DFT results

Mo<sub>2</sub>N<sub>4</sub>TaW [P3m1], -1.5% uniaxial strain parallel to [0001] by PET-OMat-S (machine-learned potential) => volume 10.3 Å³/atom
MoReS<sub>8</sub>W<sub>2</sub> [Pmm2], at the lattice parameters of W<sub>2</sub>MoReSe<sub>8</sub> by LAK => calculated band gap 0.00 eV